Simulation summary

| formula | case | theory | remark | result |
|---|---|---|---|---|
| two-atom system of uncharged N and Pd in free space | pair energy minus the sum of the isolated-atom energies, lowest state found | scalar-relativistic Hartree-Fock | not checked against measurements | V(r = 0.45 Å) 890.5 eV; V(r = 0.5 Å) 662.5 eV; V(r = 0.6 Å) 363.9 eV; V(r = 0.7 Å) 199.1 eV; V(r = 0.8 Å) 111.4 eV; V(r = 0.9 Å) 64.35 eV |
| two-atom system of uncharged K and Rh in free space | pair energy minus the sum of the isolated-atom energies, lowest state found | scalar-relativistic r2SCAN | not checked against measurements | V(r = 1.2 Å) 43.59 eV; V(r = 1.3 Å) 27.13 eV; V(r = 1.4 Å) 16.43 eV; V(r = 1.5 Å) 9.535 eV; V(r = 1.6 Å) 5.189 eV; V(r = 1.8 Å) 1.020 eV |